Computed values

formula  symmetry  method  result
Fr5IBr4  Immm  r2SCAN+rVV10  hole mass (along b) 0.43 m_e
cesium gold sulfide Cs3AuS2  R-3c  r2SCAN+rVV10  mean electron mass 0.57 m_e
BaGe4O9  P321  GW (G0W0@r2SCAN)  calculated least direct gap 6.17 eV; quasiparticle weight at valence top 0.78; quasiparticle weight at conduction bottom 0.84; calculated band gap with spin-orbit coupling 6.16 eV; calculated least direct gap with spin-orbit coupling 6.17 eV
titanium copper oxide Ti3CuO  Cmcm  DFT-r2SCAN  volume 13.0 Å³/atom
Na2LaIrH8  P-3m1  DFT-HSE06  calculated least direct gap 2.98 eV; calculated band gap with spin-orbit coupling 2.91 eV; calculated least direct gap with spin-orbit coupling 2.94 eV
Sr3Au2Al7  R-3m  DFT-r2SCAN  nearest neighbours (Au–Al) 2.65 Å; nearest neighbours (Al–Al) 2.83 Å; nearest neighbours (Sr–Au) 3.34 Å; nearest neighbours (Sr–Al) 3.39 Å
Rb2Al2O(OH)6  Aea2  DFT-r2SCAN  electron density of states mass 0.46 m_e; effective density of conduction states at 300 K 7.8e+18 per cm³; distance to the next conduction band 1.48 eV; hole mass 9.3 m_e; hole density of states mass 7.1 m_e; effective density of valence states at 300 K 4.7e+20 per cm³
Sr2CaAl2Ge2  Immm  DFT-r2SCAN  states at the Fermi level per eV per atom of its element (Sr 4d) 0.29; states at the Fermi level per eV per atom of its element (Ca 3d) 0.44; states at the Fermi level per eV per atom of its element (Al 3p) 0.22; states at the Fermi level per eV per atom of its element (Ge 4s) 0.003; states at the Fermi level per eV per atom of its element (Ge 4p) 0.12